Compound	Symmetry	Case	Theory	Remark	Result
short-circuited Mo(110)/wurtzite Al0.67Sc0.33N(0001)/Mo(110) capacitor	-	8 cation planes thick, ordered alloy with zigzag chains of the rarer cation, bcc Mo strained to fit the film, single domain, with 1/3 F added for each outermost cation at its top interface, polarized away from the top interface	PBEsol on r²SCAN+rVV10 geometries	not checked against measurements; an interface reacted; includes any change in the interface's reconstruction	energy change from the stoichiometric interface (relative to F2 at 0 K, uncorrected) -3.36 eV per F added
amorphous In-Ga-Zn-O (In:Ga:Zn = 1:4:1)	-	O atom (bonded to 3 Ga; 3.96 Å from the defect) at interstitial H (charge -1; as a hydroxyl; nearest metals Ga at 2.2 Å, Ga at 2.7 Å, Ga at 2.7 Å, Ga at 2.8 Å and In at 3.0 Å)	HSE06 on r²SCAN geometries	such values missed their lab check; a learned potential made the glass; metals trap two of the electrons, and in HSE06 such forms are almost never as stable as charge +1; includes a lasting rearrangement of the glass	oxygen-17 quadrupolar coupling C_Q 6.39 MHz
fluorinated (-111) facet of m-ZrO2 carrying 18.0 F per square nanometre	-	reaction Zr* + 4 F* + HCl(g) → Zr vacancy + ZrF3Cl(g) + HF(g) at a top Zr atom (originally bonded to 6 F; already out on the surface, 6.4 Å from its lattice site), rebuilt surface, 1.33 nm² simulation cell	rev-vdW-DF2//r²SCAN+rVV10	r2SCAN+rVV10 missed its lab check on which materials etch; the surface has many rebuilt forms, and lower ones may exist; the surface is metastable, as it has a lower form	overall reaction energy per removed atom 2.24 eV
ferroelectric orthorhombic hafnium oxide	-	Zr_Hf-C_O associate, charge -1, spin 1/2, on the O site with 4 Hf at a mean 2.18 Å, about C1 symmetry, nucleus: Hf with 7 O at 2.04 to 2.25 Å, 4.22 Å from the atom with the most spin	PBEsol on HSE06 geometries	this charge is never the stable one; the electron may be partly the host's own	spin density integrated over the atom's Voronoi cell 0.006 electrons
inward diffusion of N at the ferromagnetic Ni(111) surface	-	2.1 N atoms/nm², from its most stable site up to 2.15 Å deep to that 2.15 to 4.3 Å deep	RPBE + harmonic transition-state theory on rescaled rev-vdW-DF2 geometries and vibrations	the same calculation in rev-vdW-DF2 missed its lab check	log₁₀(k/s⁻¹) at 200 °C -6.7; log₁₀(k/s⁻¹) at 300 °C -3.2; log₁₀(k/s⁻¹) at 400 °C -0.8
bare Mo(110) surface	-	band of the bend of CH bonded to two C and O (the higher in wavenumber of 2 such; one mode per cell) at the reacting site after the step AlMe2(OiPr) → AlMe(OiPr)* + Me*, lateral cell size 1.1 nm²	rev-vdW-DF2	such values missed their lab check in r2SCAN+rVV10; the product may have lower forms	harmonic frequency 1301 cm⁻¹
SnSSe (Se-Sn-S upward) on PtSe2, AbC BaC stacked heterobilayer	-	stacking notation starts at the bottom, capitals mark anions, common in-plane lattice imposed on the layers	optB86b-vdW	not checked against measurements	ΔV (top vacuum − bottom vacuum) -327.0 mV; rigid-layer shear mode frequency 14.7 cm⁻¹; rigid-layer breathing mode frequency 28.0 cm⁻¹
vacant oxygen site near the boundary between the HfO2 overlayer and gallium-terminated GaAs(001)	-	5.7 Å into the amorphous HfO2 from interface 2, the lower cation-terminated (001) face of GaAs against HfO2, at a site bonded to 3 Hf	HSE	one site in one model; the defect moves or rebonds away from this site	net spin polarization N↑ − N↓ in charge state +2 0.00 μ_B; smallest Hf-Hf interatomic distance across the vacant site (charge state +2) 3.73 Å
decomposition of chemisorbed or physisorbed CH3CCHC to surface-bound CH2CCHC and H on Al/Ru-terminated RuAl(110)	-	-	optB88-vdW//rev-vdW-DF2	the same calculation in rev-vdW-DF2 missed its lab check	barrier height from the adsorbed reactant to the transition state 0.43 eV
wurtzite zinc oxide	-	Vac_O-Mg_Zn associate, total magnetization (μB): 0 for q = +2, 1 for q = +1	HSE	one charge is never the lowest (negative U); the pair isn't bound at some charges; from an extrapolated curve; such values missed their lab check	reorganization energy in charge state +1, from the optimized geometry of charge state +2 1.03 eV; mean number of phonons emitted (Huang–Rhys factor) on relaxing in charge state +1 from the charge +2 geometry 54
ZB gallium arsenide	-	Co_Ga, charge -1, spin 3/2, about Td symmetry, nucleus: Ga with 4 As at 2.43 to 2.46 Å, 3.98 Å from the atom with the most spin, mean of 12 alike	DD-PBE0 on HSE06 geometries	the isotropic part lacks core polarization	isotropic hyperfine parameter a(⁶⁹Ga) 13.6 MHz; axial hyperfine coupling constant b of ⁶⁹Ga (with A∥ = a + 2b) 0.91 MHz
TiC	Fm-3m	Sc migration by the vacancy mechanism, on Ti's site, paired with a vacancy of Ti	PBEsol on r²SCAN geometries	not checked against measurements	binding energy of the solute–vacancy pair (positive values mean binding) 0.43 eV
hydroxylated bixbyite In2O3(111), with 3.4 bridging OH per nm²	-	O atom (in CH4GaO; bonded to H and Ga; accepting an H bond from O) of the adsorbed product of the step O-GaMe2* + H2O → O-GaMe(OH)* + CH4 (earlier: GaMe3 binds at O-H and loses Me as CH4), coverage 0.56 per nm²	r²SCAN on r²SCAN+rVV10 geometries	the product may have lower forms	net Bader charge of the oxygen atom in the ground state -1.33 e; Bader charge on core-ionised O, counting the hole's positive charge -0.81 e; change in adsorbate Bader electron population from the ground state to the core-hole state (overestimates electron transfer) 0.18
palladium silicide	P-62m, No. 189	vacancy-mediated migration of molybdenum, substitutional on the Pd site, paired with V_Pd	r²SCAN	this method missed its lab check	extrinsic diffusion activation energy (fixed vacancy concentration) 1.34 eV
near-interfacial V_Si center in a Si2N2O-on-Si(001) stack	-	interface 2, 9.0 Å deep in Si, site with Si coordination number 4, μe at the VBM of Si, Si as the atomic reservoir	HISS	one site in one model; the defect moves or rebonds away from this site; not checked against measurements	E_form(q = -1) 5.48 eV; E_form(q = -2) 6.77 eV
Be on Ti's site in amorphous Ti35Al15N50	-	mean over sites	RPBE on r²SCAN geometries	not checked against measurements; a learned potential made the glass	substitution energy relative to bulk Be and bulk Ti 1.20 eV
reaction H2* + I* → HI* + H* on Al/Cu-terminated θ-CuAl2(101)	-	-	RPBE//rev-vdW-DF2	-	activation barrier with respect to the separately adsorbed reactants 1.36 eV
BeO	P63mc	wurtzite structure, in tension along [10-10], other stresses relaxed	GGA-PBEsol	-	Cauchy stress at 1% tensile strain 3.87 GPa; Cauchy stress at 2.5% tensile strain 9.44 GPa; Cauchy stress at 5% tensile strain 18.2 GPa; Cauchy stress at 7.5% tensile strain 26.0 GPa; Cauchy stress at 10% tensile strain 32.6 GPa; Cauchy stress at 12.5% tensile strain 37.7 GPa
Si3H8* → SiH3SiHSiH3* + H* on TaSi2(10-12), Si-terminated, 3.9 N(CH3)2 nm⁻² precoverage	-	simulation cell of 1.53 nm² in the surface plane	r²SCAN+rVV10//rev-vdW-DF2	the same calculation in rev-vdW-DF2 missed its lab check on clean surfaces' barriers; an adsorbed state may be short-lived; it may split as it lands; the saddle has no imaginary mode on a rigid slab; the layer rearranges into a higher form than its reference, and a lower one may exist; the saddle is mainly another motion than the bond's breaking	barrier height from the adsorbed reactant to the transition state 0.73 eV
Ge(111)-H surface with 3.2 nm⁻² of additional adsorbed H on top of one H per top Ge atom	-	lateral cell area of 1.25 nm²	r²SCAN+rVV10	a rebuilt layer, which a real surface needn't reach	mean QTAIM (Bader) atomic charge in the starting surface, surface Ge subsequently bonded to 1 added H 0.00 e; average Bader charge on surface Ge atoms with 1 added H, after surface modification 0.29 e; dbb(Ge–Ge), mean over intact back bonds, before modification, surface Ge bonded to 1 added H 2.438 Å; mean Ge–Ge back-bond length after modification, intact back bonds of surface Ge bonded to 1 added H 2.421 Å
MoO(OH)Cl2(ads) → MoO2Cl2(ads) + H(ads) on Si-terminated Mo5Si3(110)	-	-	harmonic transition-state theory on optB88-vdW//rev-vdW-DF2	the same calculation in rev-vdW-DF2 missed its lab check on barriers; a bond is so stretched that an adsorbate may be little more than its pieces	log10(kf/s⁻¹) at 200 °C -0.6; log10(kf/s⁻¹) at 300 °C 1.9; log10(kf/s⁻¹) at 400 °C 3.6
zinc-blende Si0.5Ge0.5	-	Zn_Si, an ordered alloy, charge 0, spin 1, about C3v symmetry, nucleus: Si with 4 Ge at 2.37 to 2.41 Å, 2.37 Å from the atom with the most spin, mean of 3 alike	r²SCAN on HSE06 geometries	probably depends on the cell's size; the isotropic part lacks core polarization	isotropic hyperfine interaction with the ²⁹Si nucleus 1.31 MHz; ²⁹Si anisotropic hyperfine parameter b (with A∥ = a + 2b) -0.57 MHz
gas-phase dissociation MgCp(vinyl) → MgCp + C2H3	-	-	CCSD(T)//ωB97X-D3(BJ)	not checked against measurements	bond dissociation energy at 0 K 3.12 eV
short-circuited Pt(111)/wurtzite Al0.67Sc0.33N(0001)/Pt(111) capacitor	-	8 cation planes thick, ordered alloy with zigzag chains of the rarer cation, fcc Pt strained to fit the film, single domain, with 1/3 O added for each outermost cation at its top interface, polarized away from the top interface, at the interface that the polarization points away from	r²SCAN+rVV10	not checked against measurements; an interface reacted	density of atomic contacts across the interface between film-side N and electrode-side Pt 14.5 per nm²; shortest distance from a film nitrogen atom to an electrode platinum atom 1.99 Å; average N–Pt contact length (N in the film, Pt in the electrode) 2.05 Å; density of atomic contacts across the interface between film-side Sc and electrode-side Pt 10.9 per nm²; shortest distance from a film scandium atom to an electrode platinum atom 2.81 Å; average Sc–Pt contact length (Sc in the film, Pt in the electrode) 3.15 Å
bare (0001) face of beta-Si3N4	-	surface N atom (bonded to 3 Si, and to Si of the adsorbate; 0.1 Å below the adsorbate-free surface's top heavy atom) beside intact adsorbed SiH(NMe2)3, at a coverage of 0.67/nm²	HSE06 ΔSCF on r²SCAN+rVV10 geometries	its lab check passed, but had no case like this; the surface is metastable, as it has a lower form; at best metastable, as a reacted form is lower	N 1s core-level binding energy (CLBE, from the surface's pre-adsorption vacuum level, aligned to one measured peak) 403.49 eV; N 1s chemical shift referenced to the substrate's own N 1s line 0.83 eV
wurtzite AlN	P63mc	B on Al's site next to Ge on Al's site, charge +1, Cs symmetry	r²SCAN	-	mean separation of the defect's boron atom from 3 neighbouring nitrogen atoms 1.646 Å; net spin magnetic moment 0 μ_B
H transfer from adsorbed C2H5 to the Mo/Si-terminated tetragonal MoSi2(110) surface to give C2H4* and H*	-	-	rev-vdW-DF2	-	C–H distance in the transition state, breaking bond 2.05 Å; imaginary frequency of the transition state (magnitude, rigid slab) 76 cm⁻¹; Q_ads^TS (Bader, net) -0.71 e; ZPE correction to Ea,fwd -0.10 eV
amorphous In-Zn mixed oxide with a molar In-to-Zn ratio of 1:3	-	Zn atom (bonded to 4 O; 3.94 Å from the defect) at interstitial H (charge -1; as H on metal; nearest metals Zn at 1.6 Å, Zn at 1.7 Å, In at 3.0 Å, Zn at 3.0 Å and In at 3.1 Å)	r²SCAN	not checked against measurements; a learned potential made the glass; the structure isn't a minimum in HSE06; usually not the lowest form at this charge; without the cell's charged background, about 0.2 eV higher per unit of positive charge; with the core hole its sign may differ	Zn 1s binding energy shift in the initial-state approximation, relative to the Zn mean in the pristine film -0.11 eV; initial-state Zn 1s core-level shift (CLS) from the same atom's binding energy in the pristine structure -0.07 eV
SiO2 on InGaZnO4 (both amorphous)	-	O atom (bonded to 1 Ga at 1.82 Å and 2 Zn at 2.00 to 2.05 Å; 2.6 Å from the defect's centre; 6.8 Å into the amorphous InGaZnO4 from the interface) at W on Ga's site with added H (charge +3; spin moment 1 μB; 6.8 Å into the amorphous InGaZnO4 from the interface) in a stack	HSE06 ΔSCF	atoms' shifts narrowly missed their lab check; one small model of the interface; the mean of any spin-split line; includes a wider rearrangement of the stack; an unsure alignment	ΔEB(O 1s) relative to the same atom in the defect-free system 0.73 eV
a-Ti36Si24C40	-	formed by rapid cooling of the melt	r²SCAN on PBEsol geometries	some light atoms bonded to each other; not fully relaxed; a learned potential made the glass	density of states at the Fermi level 0.36 states/(eV atom)
MgO(111) bearing 13.1 bridging OH per nm²	-	band of the O-H stretch of hydrogen-bonded OH bonded to three Mg (the lower in wavenumber of 2 such; one mode per cell) at the reacting site after the step O-H* + Hf(NMe2)4 → O-Hf(NMe2)3* + HNMe2, lateral cell size 0.9 nm²	rev-vdW-DF2	the product may have lower forms	average length of the bonds undergoing the stretching vibration 0.988 Å
α-cristobalite SiO2(101) with 4.9 single silanols per nm²	-	V atom (in Cl2H2O2V; bonded to 2 O and 2 Cl, and to O of the surface) of the adsorbed product of the step O-VOCl2* + H2O → O-VCl2(OH)2* (earlier: VOCl3 binds at O-H and loses Cl as HCl), coverage 0.61 per nm²	PBEsol ΔSCF on r²SCAN+rVV10 geometries	not checked against measurements; the product may have lower forms; less sure, as electrons probably drifted into a level that the hole pulls down; less sure for a transition metal in a compound	V 2p3/2 XPS chemical shift with respect to V bound to O and 3 Cl in gas-phase VOCl3 -0.55 eV